First-principles data

Mo4InGeC2 [P-6m2] by LDA → DOS near E_F (about ±0.2 eV) 0.506 states/eV per atom
Ca3PF3 [P21/m] by r2SCAN+D3(BJ)-ATM → V/N 20.4 A^3/atom